Simulation summary

formula	case	method	remark	A_iso(³¹P) [MHz]	anisotropic part of the ³¹P hyperfine tensor, (A∥ − a_iso)/2 [MHz]
3C-GaP	vacancy-H pair (V_P–H_i), charge +1, spin 1/2, about Cs symmetry, nucleus: P with 4 Ga at 2.34 to 2.36 Å, 2.34 Å from the atom with the most spin	PBEsol on HSE06 geometries	this charge is never the stable one; the isotropic part lacks core polarization; in a test radical the isotropic part was over 25% off the all-electron value	78.6	18.3